DFT results

At the DD-RSH-CAM level, S vacancy in Ir2S3 [Pbcn] (site 4c at 0 0.55 0.25) shows a transition level above valence band (0/-1) of 1.11 eV, a transition level below conduction band (0/-1) of 0.48 eV, a transition level above valence band (-1/-2) of 1.35 eV and a transition level below conduction band (-1/-2) of 0.24 eV.

According to HSE06, a nitrogen substitutional on arsenic (N_As) in As2 Hf2 Ir1 Rh1 [Pm] (Wyckoff 1b, (x, y, z) = (0.12, 0.5, 0.88)) has a transition level above valence band (0/-1) of 0.16 eV and a transition level below conduction band (0/-1) of 0.41 eV.

According to HSE06, a chromium substitutional on aluminum (Cr_Al) in amorphous Al₂HfO₅ (avg. over sites) (remark: this method failed its lab check; a learned potential made the glass) has a transition level above valence band (+3/+1) of 0.79 eV and a transition level below conduction band (+3/+1) of 4.94 eV.

According to HSE06, interstitial B in 3C-SiC [F-43m] (remark: further charges may be stable) has a transition level above valence band (+3/+2) of 1.40 eV, a transition level below conduction band (+3/+2) of 0.83 eV, a transition level above valence band (+2/+1) of 1.60 eV, a transition level below conduction band (+2/+1) of 0.63 eV, a transition level above valence band (+1/0) of 2.19 eV and a transition level below conduction band (+1/0) of 0.04 eV.

According to HSE06, Mg on Cu's site in CuBS2 [I-42d] has a transition level above valence band (+1/-1) of 2.55 eV and a transition level below conduction band (+1/-1) of 0.21 eV.

At the r2SCAN+rVV10 with HSE06 band edges level, interstitial O in Ba2OSe [Pmn21] (remark: further charges may be stable) shows a transition level above valence band (-1/-2) of 1.48 eV and a transition level below conduction band (-1/-2) of 1.42 eV.

According to r²SCAN, an aluminum vacancy defect (v_Al) in rhombohedral perovskite lanthanum aluminum oxide has a transition level above valence band (0/-3) of 0.31 eV.

At the HSE06 level, interstitial B in B2AsP [P-4m2] (remark: further charges may be stable) shows a transition level above valence band (+1/0) of 0.71 eV, a transition level below conduction band (+1/0) of 1.09 eV, a transition level above valence band (0/-1) of 1.18 eV and a transition level below conduction band (0/-1) of 0.63 eV.

At the r2SCAN with HSE06 band edges level, a manganese substitutional on calcium (Mn_Ca) in Ba2 C6 Ca1 N6 O6 [R3̄] (remark: further charges may be stable) shows a transition level above valence band (+2/+1) of 1.04 eV, a transition level below conduction band (+2/+1) of 4.98 eV, a transition level above valence band (+1/0) of 1.76 eV and a transition level below conduction band (+1/0) of 4.27 eV.

According to r2SCAN with HSE06 band edges, a gallium self-interstitial (Gaᵢ) in defect chalcopyrite zinc gallium sulfide [I4̄] has a transition level above valence band (+3/+1) of 2.25 eV and a transition level below conduction band (+3/+1) of 1.30 eV.

According to r2SCAN with HSE06 band edges, a niobium substitutional on tungsten (Nb_W) in WN₂ (tungsten dinitride) [Fd3̄m] has a transition level above valence band (0/-1) of 0.39 eV.

According to DD-RSH-CAM, the hydrogen interstitial (Hᵢ) in Ag1 P1 Sr1 [P6₃/mmc] (remark: further charges may be stable) has a transition level above valence band (+1/-1) of 0.09 eV and a transition level below conduction band (+1/-1) of 0.76 eV.

According to DD-RSH-CAM, a nitrogen substitutional on sulfur (N_S) in Cu2 Ga2 S3 Te1 [C2] (Wyckoff 2b, (x, y, z) = (0, 0.78, 0.5)) has a transition level above valence band (0/-1) of 0.84 eV and a transition level below conduction band (0/-1) of 1.39 eV.

According to r2SCAN with HSE06 band edges, lithium on the hafnium site (Li_Hf) in Li₂HfO₃ (lithium metahafnate) [C2/c] has a transition level above valence band (-2/-3) of 1.93 eV and a transition level below conduction band (-2/-3) of 4.09 eV.

At the r2SCAN with HSE06 band edges level, an yttrium vacancy defect (v_Y) in N3 Sc1 Y2 [P3̄m1] shows a transition level above valence band (+3/+2) of 0.30 eV and a transition level below conduction band (+3/+2) of 0.69 eV.

According to HSE06, Se vacancy in Cu2HgSiSe4 [Pmn21] (site 4b at 0.23 0.16 0.36) has a transition level above valence band (+2/0) of 0.16 eV, a transition level below conduction band (+2/0) of 0.89 eV, a transition level above valence band (0/-1) of 0.99 eV and a transition level below conduction band (0/-1) of 0.06 eV.

According to DD-RSH-CAM, a vanadium self-interstitial in tetragonal scheelite bismuth orthovanadate has a transition level above valence band (+2/0) of 2.10 eV, a transition level below conduction band (+2/0) of 1.80 eV and a transition level below conduction band (0/-1) of 0.74 eV.

According to HSE06, the hydrogen interstitial (Hᵢ) in Cu2 Hg1 Se2 Si1 Te2 [C2] has a transition level above valence band (+1/-1) of 0.43 eV and a transition level below conduction band (+1/-1) of 0.40 eV.

At the HSE06 level, Mg on Li's site in Li3TlTiS4 [P-43m] (remark: further charges may be stable) shows a transition level above valence band (0/-1) of 3.00 eV and a transition level below conduction band (0/-1) of 0.61 eV.

At the HSE06 level, the hydrogen interstitial (Hᵢ) in Bi3 La1 Mg3 [R3̄] shows a transition level above valence band (+1/0) of 0.00 eV, a transition level below conduction band (+1/0) of 1.04 eV, a transition level above valence band (0/-1) of 0.01 eV and a transition level below conduction band (0/-1) of 1.03 eV.

According to r2SCAN+rVV10 with HSE06 band edges, H vacancy in C16H17N3O4 [P-1] (site 2i at 0.19 0.44 0.7) has a transition level above valence band (+1/0) of 0.69 eV and a transition level below conduction band (+1/0) of 1.91 eV.

At the DD-RSH-CAM level, antimony on the gallium site (Sb_Ga) in chalcopyrite Ga₂SbAs shows a transition level above valence band (+2/+1) of 0.53 eV, a transition level below conduction band (+2/+1) of 0.68 eV, a transition level above valence band (+1/0) of 0.77 eV and a transition level below conduction band (+1/0) of 0.43 eV.

At the r2SCAN with HSE06 band edges level, a nitrogen substitutional on oxygen (N_O) in CaSnO₃ (calcium tin oxide) [R3̄] shows a transition level above valence band (0/-1) of 2.75 eV and a transition level below conduction band (0/-1) of 2.05 eV.

According to HSE06, a zirconium self-interstitial (Zrᵢ) in perovskite calcium zirconium sulfide (remark: further charges may be stable) has a transition level above valence band (+4/+3) of 1.50 eV, a transition level below conduction band (+4/+3) of 0.53 eV, a transition level above valence band (+3/+2) of 1.70 eV, a transition level below conduction band (+3/+2) of 0.33 eV, a transition level above valence band (+2/+1) of 1.92 eV and a transition level below conduction band (+2/+1) of 0.11 eV.